First-principles data

r²SCAN gives ZnCa₂Ge₃ in Pmm2 a partial DOS of Ca 3d states at E_F per eV and Ca atom of 0.33, a partial DOS of Zn 3d states at E_F per eV and Zn atom of 0.007, a partial DOS of Ge 4s states at E_F per eV and Ge atom of 0.047 and a partial DOS of Ge 4p states at E_F per eV and Ge atom of 0.20.

r²SCAN gives Hf₄C₂AsTe in P6̄m2 a partial DOS of Hf 5d states at E_F per eV and Hf atom of 0.44, a partial DOS of C 2p states at E_F per eV and C atom of 0.077, a partial DOS of As 4s states at E_F per eV and As atom of 0.009, a partial DOS of As 4p states at E_F per eV and As atom of 0.19, a partial DOS of Te 5s states at E_F per eV and Te atom of 0.019 and a partial DOS of Te 5p states at E_F per eV and Te atom of 0.12.

r²SCAN predicts that Pt₅GeSi in P4/mmm has a partial DOS of Pt 5d states at E_F per eV and Pt atom of 0.13, a partial DOS of Ge 4s states at E_F per eV and Ge atom of 0.019, a partial DOS of Ge 4p states at E_F per eV and Ge atom of 0.10 and a partial DOS of Si 3p states at E_F per eV and Si atom of 0.019.

r²SCAN gives Zn₃Au₁₂Ag in P4/mmm a partial DOS of Ag 4d states at E_F per eV and Ag atom of 0.031, a partial DOS of Au 5d states at E_F per eV and Au atom of 0.10 and a partial DOS of Zn 3d states at E_F per eV and Zn atom of 0.003.

r²SCAN predicts that InMg₃Sc₄ in I4/mmm has a partial DOS of Sc 3d states at E_F per eV and Sc atom of 1.11, a partial DOS of In 5s states at E_F per eV and In atom of 0.010 and a partial DOS of In 5p states at E_F per eV and In atom of 0.17.

r2SCAN+rVV10 gives Pa₂RhTl₃Se₆ in C2/m a partial DOS of Tl 6s states at E_F per eV and Tl atom of 0.026, a partial DOS of Tl 6p states at E_F per eV and Tl atom of 0.21, a partial DOS of Rh 4d states at E_F per eV and Rh atom of 0.76, a partial DOS of Pa 6d states at E_F per eV and Pa atom of 0.27, a partial DOS of Pa 5f states at E_F per eV and Pa atom of 0.91 and a partial DOS of Se 4p states at E_F per eV and Se atom of 0.082.

r²SCAN predicts that Hf₄SbAs₂P in P6̄m2 has a partial DOS of Hf 5d states at E_F per eV and Hf atom of 0.41, a partial DOS of Sb 5s states at E_F per eV and Sb atom of 0.010, a partial DOS of Sb 5p states at E_F per eV and Sb atom of 0.054, a partial DOS of As 4s states at E_F per eV and As atom of 0.002, a partial DOS of As 4p states at E_F per eV and As atom of 0.037 and a partial DOS of P 3p states at E_F per eV and P atom of 0.039.

r²SCAN gives PuRh2Au in P4/mmm a partial DOS of Pu 6d states at E_F per eV and Pu atom of 0.32, a partial DOS of Pu 5f states at E_F per eV and Pu atom of 0.97, a partial DOS of Rh 4d states at E_F per eV and Rh atom of 0.76 and a partial DOS of Au 5d states at E_F per eV and Au atom of 0.18.